DFT results

[one-shot HSE06 on r²SCAN+rVV10 orbitals and geometries] vacuum-separated ZrO2 (110) slab containing 8 cation planes and constructed from the non-centrosymmetric orthorhombic structure (space group Pca2_1), polar axis [001], H2O-covered surfaces (2 H2O/37 Å² each) (remark: not checked against measurements; sensitive to the arrangement of H; the k-mesh can miss a band edge): average bulk-based EA of the two surfaces = 1.81 eV
[HSE06 on r²SCAN+rVV10 geometries] unsupported (110) nanosheet comprising 6 cationic layers of t-Hf0.5Zr0.5O2 (P42/nmc), indexed with a = 3.6 Å, b = 3.6 Å, c = 5.2 Å, alternating Hf/Zr layers, no adsorbates (remark: not checked against measurements; it may have no barrier to the lower form; only metastable; the k-mesh can miss a band edge): average bulk-based EA of the two surfaces = 2.96 eV
[HSE06 on r²SCAN+rVV10 geometries] freestanding HfO2 membrane with (100) faces and 6 cation layers, derived from the monoclinic P21/c polymorph, 2 Cl in place of one O, substitution density 1 per 27 Å² on each surface (remark: not checked against measurements; the k-mesh can miss a band edge): average bulk-based EA of the two surfaces = 3.71 eV